spin-polarized r²SCAN+rVV10 on geometries relaxed without spin run on (001)-oriented o-HfO2 (Pca2_1) between two shorted LaNiO3(001) electrodes terminated by LaO planes, 8 cation planes thick, cubic perovskite LaNiO3 strained to fit the film, abrupt single-domain model, polarization counted from cubic fluorite (remark: the same calculation in r2SCAN+rVV10 missed its lab check; the electrode is strained by up to 6.6%; an electrode reconstructed; includes any change in the interface's bonding) finished: ΔΦ_B for electrons (P away from electrode − P toward electrode) = 0.30 eV
RPBE on r²SCAN+rVV10 geometries run on short-circuited TiN(111)/Hf0.5Zr0.5O2(001)/TiN(111) capacitor with a polar Pca2_1 film and Ti-terminated electrodes, 8 cation planes thick, ordered alloy, rock-salt TiN strained to fit the film, abrupt single-domain model, polarization counted from cubic fluorite, with 1/2 O removed for each outermost cation at its top interface, at the top electrode (remark: the same calculation in r2SCAN+rVV10 missed its lab check; includes any change in the interface's bonding) finished: ΔΦ_B for electrons (P away from electrode − P toward electrode) = 0.36 eV
LDA on r²SCAN+rVV10 geometries run on a shorted capacitor of polar (Pca21) Hf0.5Zr0.5O2 (001) between CoAl(110) electrodes, 8 cation planes thick, ordered alloy, CsCl-type CoAl strained to fit the film, abrupt single-domain model, polarization counted from cubic fluorite (remark: the same calculation in r2SCAN+rVV10 missed its lab check; the electrode is strained by up to 6.9%; sensitive to spin; includes any change in the interface's bonding) finished: ΔΦ_B for electrons (P away from electrode − P toward electrode) = -0.76 eV
LDA on r²SCAN+rVV10 geometries run on short-circuited Pt(111)/wurtzite Al0.67Sc0.33N(0001)/Pt(111) capacitor, 8 cation planes thick, ordered alloy with zigzag chains of the rarer cation, fcc Pt strained to fit the film, abrupt single-domain model, with 1/3 N removed for each outermost cation at its top interface, at the top electrode (remark: the same calculation in r2SCAN+rVV10 missed its lab check; a band edge may be pinned at the Fermi level; includes any change in the interface's bonding) finished: ΔΦ_B for electrons (P away from electrode − P toward electrode) = 1.24 eV
r²SCAN+rVV10 run on ferroelectric t-KNbO3(001) (P4mm) between (001)-oriented vanadium plates with no voltage across them, film: 17 cation layers, termination: NbO2, electrodes: V (bcc) strained to the film, model: abrupt single-domain (remark: this method missed its lab check; the electrode is strained by up to 5.8%; sensitive to spin; carriers spilled into the film in r2SCAN+rVV10, so barriers and fields reflect a pinned band edge, not the interface; includes any change in the interface's bonding) finished: ΔΦ_B for electrons (P away from electrode − P toward electrode) = 0.73 eV, Δφ_Bn on switching P from pointing toward the electrode to pointing away from it, scaled to the thick-film limit = 1.01 eV, effective screening length λ_eff = 0.118 Å
TASK on r²SCAN+rVV10 geometries run on orthorhombic (Pca2_1) Hf0.5Zr0.5O2(001) ferroelectric capacitor with Mo(110) electrodes at zero bias, 8 cation planes thick, ordered alloy, bcc Mo strained to fit the film, abrupt single-domain model, polarization counted from cubic fluorite, with 1/2 O added for each outermost cation at its top interface, at the bottom electrode (remark: the same calculation in r2SCAN+rVV10 missed its lab check; includes any change in the interface's bonding) finished: ΔΦ_B for electrons (P away from electrode − P toward electrode) = 0.20 eV
PBEsol with a finer k-mesh on r²SCAN+rVV10 geometries run on ferroelectric t-PbTiO3(001) (P4mm) between (001)-oriented vanadium plates with no voltage across them, 16 cation planes thick, ending in TiO2 below and PbO above, bcc V strained to fit the film, abrupt single-domain model, at the bottom electrode (remark: the same calculation in r2SCAN+rVV10 missed its lab check; the electrode is strained by up to 7.9%; carriers spilled into the film in r2SCAN+rVV10, so barriers and fields reflect a pinned band edge, not the interface; sensitive to the k-mesh; includes any change in the interface's bonding) finished: ΔΦ_B for electrons (P away from electrode − P toward electrode) = 0.36 eV
r²SCAN+rVV10 run on short-circuited CoSi2(111)/ZnO(0001)/CoSi2(111) capacitor with a wurtzite film and Si-terminated electrodes, 8-cation-plane slab, CoSi2 of the fluorite type strained in plane to fit the ferroelectric, abrupt interfaces, no domain walls (remark: this method missed its lab check; an electrode reconstructed; carriers spilled into the film in r2SCAN+rVV10, so barriers and fields reflect a pinned band edge, not the interface; includes any change in the interface's bonding) finished: ΔΦ_B for electrons (P away from electrode − P toward electrode) = -0.91 eV, Δφ_Bn on switching P from pointing toward the electrode to pointing away from it, scaled to the thick-film limit = -0.86 eV, effective screening length λ_eff = -0.045 Å
r²SCAN+rVV10 run on short-circuited TiN(111)/Al0.67Sc0.33N(0001)/TiN(111) capacitor with a wurtzite film and Ti-terminated electrodes, 12-cation-plane alloy slab with ordered zigzag chains of the minor cation, TiN in the NaCl structure epitaxially strained to the slab, atomically abrupt contacts, no domain walls (remark: this method missed its lab check; the electrode is strained by up to 5.6%; includes any change in the interface's bonding) finished: ΔΦ_B for electrons (P away from electrode − P toward electrode) = -1.07 eV, Δφ_Bn on switching P from pointing toward the electrode to pointing away from it, scaled to the thick-film limit = -1.01 eV, effective screening length λ_eff = -0.042 Å
PBEsol with a finer k-mesh on r²SCAN+rVV10 geometries run on short-circuited NbN(111)/Zn0.67Mg0.33O(0001)/NbN(111) capacitor with a wurtzite film and N-terminated electrodes, 8-cation-plane alloy slab with ordered zigzag chains of the minor cation, NbN in the NaCl structure epitaxially strained to the slab, atomically abrupt contacts, no domain walls (remark: the same calculation in r2SCAN+rVV10 missed its lab check; an electrode reconstructed; a band edge is near the Fermi level in r2SCAN+rVV10, so carriers may spill into the film; includes any change in the interface's bonding) finished: ΔΦ_B for electrons (P away from electrode − P toward electrode) = -0.17 eV
LDA on r²SCAN+rVV10 geometries run on short-circuited SrIrO3/PbZr0.5Ti0.5O3/SrIrO3 (001) capacitor with a tetragonal P4mm film and IrO2-terminated electrodes, 17 cation planes thick, ending in PbO, ordered alloy, cubic perovskite SrIrO3 strained to fit the film, abrupt single-domain model (remark: the same calculation in r2SCAN+rVV10 missed its lab check; sensitive to spin; includes any change in the interface's bonding) finished: ΔΦ_B for electrons (P away from electrode − P toward electrode) = 1.10 eV
r²SCAN+rVV10 run on ferroelectric t-BaTiO3(001) (P4mm) between (001)-oriented platinum plates with no voltage across them, TiO2-terminated film of 17 cation planes under -2% biaxial strain, fcc Pt electrodes coherently strained to the film, sharp interfaces, monodomain (remark: this method missed its lab check; sensitive to the k-mesh; carriers spilled into the film in r2SCAN+rVV10, so barriers and fields reflect a pinned band edge, not the interface; includes any change in the interface's bonding) finished: ΔΦ_B for electrons (P away from electrode − P toward electrode) = 0.78 eV, Δφ_Bn on switching P from pointing toward the electrode to pointing away from it, scaled to the thick-film limit = 0.92 eV, effective screening length λ_eff = 0.090 Å